{"formula": "BPH3F5", "sg": "P21/m", "xc": "r2SCAN+D4", "strongest Raman line above 50 cm⁻¹ [cm⁻¹]": 2543, "scattering efficiency of the strongest Raman line above 50 cm⁻¹ [10⁻⁹ per cm and steradian]": 84.1, "scattering efficiency of all the Raman lines above 50 cm⁻¹, longitudinal ones aside [10⁻⁹ per cm and steradian]": 233.2, "share of the strongest Raman line in the area of all above 50 cm⁻¹, longitudinal ones aside [%]": 36, "highest vibration at Γ, without the longitudinal shift [cm⁻¹]": 2625}
{"formula": "NaTaO3", "sg": "R-3", "xc": "r2SCAN meta-GGA", "strongest Raman line above 50 cm⁻¹ [cm⁻¹]": 732, "scattering efficiency of the strongest Raman line above 50 cm⁻¹ [10⁻⁹ per cm and steradian]": 194.4, "scattering efficiency of all the Raman lines above 50 cm⁻¹, longitudinal ones aside [10⁻⁹ per cm and steradian]": 444.5, "share of the strongest Raman line in the area of all above 50 cm⁻¹, longitudinal ones aside [%]": 44, "highest vibration at Γ, without the longitudinal shift [cm⁻¹]": 797}